Task: estimate the N12 result for Mo5SSe4Te5 [P3m1] (remark: doubtful: it includes the strain energy of another functional's geometry).
Answer: E_form -0.33 eV per atom